First-principles data

Formula; Space group; System; Functional; Remark; Result
hydroxylated α-Al2O3(0001) slab carrying 15.3 bridging OH groups per square nanometre; -; "reaction O-Si(SiCl3)Cl2* + H2O → O-Si(SiCl3)Cl(OH)* + HCl (co-reactant's ligand exchange; following O-H* + Si2Cl6 → O-Si(SiCl3)Cl2* + HCl; the grafted Si is bonded to one O and two OH of the surface; SiCl3 = trichlorosilyl), 1.37 nm² supercell"; HSE06-D3(BJ)//r²SCAN+rVV10; not checked against measurements; "E(pre-reaction complex) − E(surface) − E(gas-phase reactant) -0.74 eV; final-state energy with the by-product desorbed, referenced to the isolated reactants 0.03 eV; net energy change from isolated reactants to isolated products at the most favorable site examined -0.08 eV; pre-desorption reaction energy E_rxn (vs. separated reactants) -0.43 eV; desorption energy of the gas-phase product 0.46 eV"
magnesium-doped Hf0.5Zr0.5O2 in the polar Pca2_1 phase, Mg on 3.12% of cation sites with compensating V_O on 1.56% of O sites; -; (001) film, +3% biaxial strain, Zr16Hf15MgO63 SQS cell, homogeneous polarization switching via Pbcm with O crossing the cation planes; r²SCAN+rVV10; -; "average anion displacement relative to the cations 0.771 Å; effective charge of an anion over its travel -2.08 e"
Pt; Fm-3m; substitutional Re on the Pt site at the maximum of the generalized stacking fault energy (GSFE) curve for 1/6[11-2] slip on the (111) plane; RPBE on r²SCAN geometries; "not checked against measurements; the reference site may not be converged"; "segregation energy at the site closest to the fault plane (negative = bound) -0.011 eV; ΔE_seg (most favorable site near the fault, negative = segregation favored) -0.039 eV"
one Nb atom on a free-standing octahedral (1T) PtSe2 monolayer missing one Se atom from the upper face and a nearest Se atom from the lower face; -; -; RPBE on r²SCAN+rVV10 geometries; "the same calculation in r2SCAN+rVV10 missed its lab check; may not be converged"; E_TS − E_free atom for penetration through the sheet -5.06 eV
a free-standing (101) film of 8 cation layers cut from polar orthorhombic (Pca21) ZrO2; -; polar axis c, with 1 × (F⁻ added on the positive face and O replaced by F on the negative face) per 37 Å² cell; PBEsol on r²SCAN+rVV10 geometries; "not checked against measurements; the bare film is only metastable"; ΔE_rxn per surface charge pair for bare slab + HF → modified slab + H2O -3.848 eV
surface reaction H2O2_ads → OOH_ads + H_ads on Mo(110) with 3.6 × 10¹⁴ cm⁻² of preadsorbed PF3; -; surface cell area 1.12 nm²; rev-vdW-DF2; "this method missed its lab check on clean surfaces' barriers; only an estimate, as no saddle converged; a reactant or product has no intact minimum"; E_TS relative to the gas-phase reactant -0.95 eV
the aqueous cleavage of the Si-O bond of SiF-O at a corner of the prism Si6O9, on the edge between its two triangles, whose other corners bear H (a cluster model of SiO2) by acid hydrolysis with H3O⁺; -; 3 further explicit waters, etchant at 1 mol/L, associative path; B3LYP-D4/C-PCM; "this method missed its lab check; a structure keeps a stray imaginary mode; probably too high, as the hydronium must stay beside the bond"; ΔG(lower → upper point) at T = 25 °C using the barrier-determining pair from ωB97M-V 111.5 kJ mol⁻¹
B–O bond breaking by HF2⁻(aq) in the B(OH)2-OSi(OH)3 cluster model of borosilicate glass; -; 6 extra explicit H2O, [etchant] = 1 M, associative pathway; LC-ωPBE-D3(BJ)/SMD//B3LYP-D4; this method missed its lab check; "free energy of the pre-reaction complex with respect to the isolated reactants at 25 °C 4.6 kJ mol⁻¹; Gibbs free energy of the first transition state (B-F bond formation) relative to the separated reactants at 25 °C 35.4 kJ mol⁻¹; ΔG(INT1, adduct) at 25 °C relative to separated reactants 5.1 kJ mol⁻¹; Gibbs free energy change from the separated reactants to the second intermediate, an adduct, at 25 °C 20.7 kJ mol⁻¹; TS3 free energy vs. free reactants (B-O bond rupture, 25 °C) 34.3 kJ mol⁻¹; Gibbs energy ΔG of the post-reactive complex relative to the reactants at infinite separation (25 °C) 15.4 kJ mol⁻¹"
gas-phase dissociative ionization e⁻ + GeCl2(NMe2) → GeCl2 + NMe2⁺ (rearranged) + 2 e⁻; -; -; r²SCAN-D4//ωB97X-D3(BJ); not checked against measurements; thermodynamic threshold energy at 0 K 7.25 eV
B-Ta2O5; C2/c; beryllium-for-tantalum substitution; DD-RSH-CAM; "the carriers may be the host's own; a charge may not be stable"; "trap level E_t − E_v (+3/+2) 1.34 eV; trap depth E_c − E_t (+3/+2) 4.30 eV"
SiO2 on (11-20)-oriented SiC (4H polytype); -; "C atom (bonded to 4 Si at 1.83 to 1.90 Å; 3.1 Å from the defect's centre; 2.2 Å into the 4H-SiC from the interface) at Si on C's site (charge 0; 3.7 Å into the 4H-SiC from the interface) in a stack"; HSE06 ΔSCF; "atoms' shifts narrowly missed their lab check; one small model of the interface"; C 1s binding energy minus its average over interior sites of the 4H-SiC without the defect -0.01 eV
(101)-oriented alpha-cristobalite SiO2 with 4.9 Q3 Si-OH surface sites per nm²; -; "band of the Si-O stretch of OH bonded to Si (mixed with the motion of the slab's own bonds; the higher in wavenumber of 2 such; 2 modes per cell) at the reacting site after the step O-SiMe3* + SiH2Cl2 → O-SiH2Cl* + SiMe3Cl (earlier: SiMe3(NMe2) binds at O-H and loses NMe2 as HNMe2), cell area 1.6 nm²"; rev-vdW-DF2; "such values missed their lab check in r2SCAN+rVV10; the product may have lower forms"; intensity-weighted mean harmonic frequency 934 cm⁻¹
unmodified gold (111); -; ordered monolayer of the carboxylic acid C13H10O2 (R-COOH → RCOO* + ½ H2, R = biphenyl-4-yl), 4.58 × 10¹⁴ molecules/cm², 2 per cell; BEEF-vdW on rev-vdW-DF2 geometries; "this kind of calculation missed its lab check; such changes were mostly too negative; without the herringbone reconstruction"; overlayer-induced change in work function ΔW -0.93 eV
HfZrO4; Pc; La on Zr's site next to Y on Zr's site, an ordered alloy, in its lowest form at each charge; HSE; "the pair may not be bound; not checked against measurements"; "relaxation volume in charge state -2 with the Fermi level at the valence band maximum 21.4 Å³; relaxation volume of the defect with charge -2, electron chemical potential at the CBM 17.9 Å³; change in formation energy per unit tensile biaxial strain in the (001) plane for charge state -2 with the Fermi level at the valence band maximum -360 meV/%; ∂E_form/∂ε for [100] uniaxial loading with free lateral relaxation, tensile strain positive, charge -2, Fermi energy at the VBM -51 meV/%"
gaseous YEt(NH2); -; name: amido(ethyl)yttrium; ωB97M-V//ωB97X-D3(BJ); not checked against measurements; first adiabatic ionization energy (cation relaxes to a rearranged structure) 5.17 eV
reaction Al(CH3CH(CH2)CH3)2(Me-amd)* → Al(CH3CH(CH2)CH3)2* + Me-amd* on Al-terminated θ-CuAl2(001); -; Me-amd: N,N'-dimethylacetamidinate; harmonic transition-state theory on r²SCAN+rVV10//rev-vdW-DF2; "the same calculation in rev-vdW-DF2 missed its lab check on barriers; the path may rise further; only an estimate, as no saddle converged"; base-10 logarithm of the reactive sticking coefficient at 300 °C -0.2
HfSiO4; I41/amd; F on O's site next to a vacancy of Hf, charge 0, spin 1/2, about C1 symmetry, nucleus: Si with 4 O at 1.60 to 1.69 Å, 1.69 Å from the atom with the most spin; DD-PBE0 on HSE06 geometries; this charge is never the stable one; N↑ − N↓ in the atom's Voronoi cell -0.004 electrons
a-InGaZnO (In:Ga:Zn = 1:3:6); -; "In atom (bonded to 5 O; 3.08 Å from the defect) at interstitial H (charge -1; as H on metal; nearest metals Zn at 1.7 Å, Ga at 1.9 Å, Ga at 2.8 Å, In at 2.8 Å and Zn at 2.9 Å)"; LAK on r²SCAN geometries; "such values missed their lab check, which had only other elements; a learned potential made the glass; usually not the lowest form at this charge"; C_Q(¹¹⁵In) 108 MHz
dissociation step *Al(CH3)2Cl → *Al(CH3)Cl + *CH3 on the (110) facet of RuAl terminated by both Al and Ru; -; -; RPBE//rev-vdW-DF2; it probably has a faster way to split; "reaction barrier measured from the adsorbed reactant 0.12 eV; E_TS relative to the gas-phase reactant -0.72 eV"
cubic Sc2O3; Ia-3; magnesium–hydrogen complex (Mg(Sc)–H(i)), defect charge 0, Sc site with CN = 6, host d(Sc–O) = 2.08–2.16 Å; r²SCAN; such values missed their lab check, which had only other elements; "initial-state Sc 2p BE shift vs. pristine bulk (2-atom average, 3.2 Å from defect center, 3rd highest value of 3 site types there) 0.01 eV; ΔE_B(Sc 2p) relative to the perfect crystal (initial state, mean of 2 atoms 3.2 Å from the defect centre, 2nd highest value among 3 kinds of site there) 0.08 eV; initial-state Sc 2p core-level binding-energy shift relative to the perfect crystal (single atom 3.2 Å from the defect center, highest value among 3 inequivalent sites at that distance) 0.21 eV; initial-state Sc 2p BE shift vs. the perfect crystal (avg. of 2 atoms, 3.9 Å from defect center) -0.15 eV"
the gas-phase insertion MoO2Br2 + SiHCl → MoO2(SiHBrCl)Br; -; -; ωB97X-D3(BJ); a species has a lower, rearranged form; "entropy change of the reaction at 298 K and 1 bar -157.7 J/(mol K); zero-point energy difference (products minus reactants) 9.3 kJ mol⁻¹"
Ti_Si close to the Si4O5N2–Si(001) interface; -; site with 1 N and 3 O neighbors in amorphous Si4O5N2, 1.5 Å away from interface 2; HISS; "one site in one model; one charge is only metastable; the same calculation in HSE06 missed its lab check"; (0/-1) charge transition level above the Si VBM 1.85 eV
Ni2Al3; P-3m1; Pd migration by the vacancy mechanism, on Ni's site, paired with a vacancy of Ni; r²SCAN; not checked against measurements; solute–vacancy binding energy (positive = attractive) 0.04 eV
SiFCH3* dissociation to SiCH3* and F* on Mo/Si-terminated t-MoSi2(110); -; -; harmonic transition-state theory on r²SCAN+rVV10//rev-vdW-DF2; the same calculation in rev-vdW-DF2 missed its lab check on barriers; "log10 of the rate constant of the forward reaction in s⁻¹ at 200 °C 7.4; log10 of the rate constant of the forward reaction in s⁻¹ at 300 °C 8.3; log10 of the rate constant of the forward reaction in s⁻¹ at 400 °C 8.8; log10 of the backward rate constant in site⁻¹ s⁻¹ at 300 °C and unit coverages 8.2"
zinc-blende ZnSe; F-43m; antimony-for-selenium substitution, charge -1, defect conc. 1E20 cm-3, w/o free-carrier scattering; HSE06 (partly with r²SCAN force constants) + T-matrix and Boltzmann transport; "the same calculation in r2SCAN missed its lab check on dopants that give free carriers; the defect's scattering is probably a little low; the change in the bonds probably reaches beyond the atoms calculated"; "average rate of phonon scattering by defects at 0.5 THz 0.020 ns⁻¹; average rate of phonon scattering by defects at 1 THz 0.57 ns⁻¹; average rate of phonon scattering by defects at 1.5 THz 9.6 ns⁻¹; average rate of phonon scattering by defects at 2 THz 44 ns⁻¹; average rate of phonon scattering by defects at 3 THz 36 ns⁻¹"
N dangling bond (backed by two Si) near the interface of Si3N4 on GaN(1-100); -; 1.5 Å into the amorphous Si3N4 from interface 1, Fermi level at the VBM of GaN, against H2 molecules; HISS; "one site in one model; not checked against measurements"; "defect formation energy at charge +1, measured from the H-passivated configuration of the site 0.33 eV; defect formation energy at charge 0, measured from the H-passivated configuration of the site 2.19 eV; defect formation energy at charge -1, measured from the H-passivated configuration of the site 4.89 eV"
the second transition state in the aqueous oxidation of the Si-Si bond of Si(OH)-Si at a corner of a ten-atom cage cut from silicon and capped with H, as on a (111) face (a cluster model of silicon) by peracetic acid with HF; -; "3 further explicit waters, etchant at 1 mol/L, its parts already together, multistep oxidation; at this point: Si-O forms, Si-Si breaks and O-O breaks"; ωB97M-V/SMD//B3LYP-D4; -; "Si–Si(leaving group) Wiberg bond index 0.77; central Si atomic charge (IAO) 0.80 e; charge of the departing Si atom in the intrinsic atomic orbital basis 0.18 e"
the reaction Ru(chd)(CO)3* + O* → Ru(CO)3* + cyclo[CH(O)CH2CH2CHCHCH]* on Ru(10-11); -; chd: 1,3-cyclohexadiene; RPBE//rev-vdW-DF2; "this method puts whole depositions too far uphill; a ligand is bound by another atom than usual"; reaction energy with each species adsorbed separately 0.52 eV
the gas-phase dissociative electron attachment e⁻ + SiPhF3 → SiPhF2 + F⁻; -; -; CCSD(T)//ωB97X-D3(BJ); not checked against measurements; thermodynamic threshold energy at 0 K 3.72 eV
Ga/Y co-substituted AlN in the layered hexagonal phase, kept flat, with cation-site fractions of 16.7% and 16.7%, respectively; -; zero stress, one Al32Ga8Y8N48 special quasirandom structure (SQS); r²SCAN+rVV10; -; "Al effective coordination number 4.2; mean Al bond length 1.956 Å; Ga effective coordination number 4.1; mean Ga bond length 2.000 Å; Y effective coordination number 4.8; mean Y bond length 2.218 Å"
Ge(100) slab with Cl surface coverage of 7.8 atoms per square nanometre, built from the bare p(2×2) surface with buckled dimers; -; reaction Cl(g) → Cl(surface), 1.28 nm² surface cell; HSE06//r²SCAN+rVV10; "r2SCAN+rVV10 missed its lab check on metals; a rebuilt layer, which a real surface needn't reach"; mean energy of reaction for building up this coverage from zero -3.07 eV
reaction Ni(Me-amd)2* → Ni(Me-amd)* + Me-amd* on Ni(111); -; Me-amd: N,N'-dimethylacetamidinate; harmonic transition-state theory on RPBE//rev-vdW-DF2; "the barrier may be too low, as DFT didn't follow the whole path; the reactant is unbound in this method, so this means little"; "log10 of the rate constant of the forward reaction in s⁻¹ at 200 °C 12.1; log10 of the rate constant of the forward reaction in s⁻¹ at 300 °C 12.7; log10 of the rate constant of the forward reaction in s⁻¹ at 400 °C 13.1"